Computed values

CeAsO3 (P2_1/m, No. 11)
functional: hybrid DFT (HSE06)
theoretical direct band gap: 3.53 eV

TlCsSO4 (Cmcm, No. 63)
functional: DFT (r2SCAN)
theoretical direct band gap: 3.65 eV
theoretical electronic band gap Eg with SOC included: 3.34 eV